Calculated properties

ZrTiGeSi3 (space group C2) by MACE-MPA-0 (machine-learned potential) → lowest optical phonon at the zone centre (negative if imaginary) 124.6 cm⁻¹
Ag$_3$Cu$_2$ (space group No. 166) by PET-OMat-S (machine-learned potential) → lowest optical phonon at the zone centre (negative if imaginary) 46.44 cm⁻¹
RbKAuAs (space group No. 40) by PBEsol → lowest optical phonon at the zone centre (negative if imaginary) 43.33 cm⁻¹
Rb$_2$TeCl$_2$Br$_4$ (space group No. 87) by PET-OMAD-S (machine-learned potential) → lowest optical phonon at the zone centre (negative if imaginary) -28.08 cm⁻¹
double perovskite La$_2$NiTiO$_6$ by MACE-MPA-0+D3(BJ) (machine-learned potential) → lowest optical phonon at the zone centre (negative if imaginary) 79.55 cm⁻¹
Ba$_2$P (space group No. 227) by PET-OMAD-S (machine-learned potential) → lowest optical phonon at the zone centre (negative if imaginary) 34.41 cm⁻¹
YNi$_4$Ga$_2$Al (space group No. 166) by PBEsol → lowest optical phonon at the zone centre (negative if imaginary) 89.48 cm⁻¹
Mg3Y3AuCu2 (space group P-62m) by PBEsol → lowest optical phonon at the zone centre (negative if imaginary) 77.74 cm⁻¹
CsCrTe$_2$ (space group No. 166) by PBEsol → lowest optical phonon at the zone centre (negative if imaginary) 53.69 cm⁻¹
WRu2Zn (space group P4/mmm) by MACE-MPA-0 (machine-learned potential) → lowest optical phonon at the zone centre (negative if imaginary) 94.21 cm⁻¹
TaW$_5$ (space group No. 12) by EAM (force field) → lowest optical phonon at the zone centre (negative if imaginary) 121.0 cm⁻¹
Ca3Mg4 (space group P63/m) by PET-OMat-S (machine-learned potential) → lowest optical phonon at the zone centre (negative if imaginary) 77.29 cm⁻¹
HfAuN (space group No. 59) by PBEsol → lowest optical phonon at the zone centre (negative if imaginary) 52.14 cm⁻¹
RbMnVCl$_6$ (space group No. 149) by PBEsol → lowest optical phonon at the zone centre (negative if imaginary) 56.78 cm⁻¹
Sc$_5$TiIn$_6$ (space group No. 71) by MACE-MPA-0 (machine-learned potential) → lowest optical phonon at the zone centre (negative if imaginary) 70.75 cm⁻¹
SrReF$_6$ (space group No. 225) by PBEsol → lowest optical phonon at the zone centre (negative if imaginary) 14.17 cm⁻¹